DFT results

one H2O molecule on free-standing monolayer h-BN with a four-atom hole (one N and its three neighbours) whose 6 rim atoms each carry one H, at the transition state for passing through by r2SCAN+rVV10 -> minimum molecule–sheet distance d(O_mol–H_sheet) 1.86 Å, minimum molecule–sheet distance d(H_mol–B_sheet) 2.24 Å, d(O–H)_max in the molecule 0.975 Å, pore widening as mean in-plane displacement of the nearest H atoms away from the guest 0.04 Å, pore widening as mean in-plane displacement of the nearest N atoms away from the guest 0.00 Å, pore widening as mean in-plane displacement of the nearest B atoms away from the guest 0.07 Å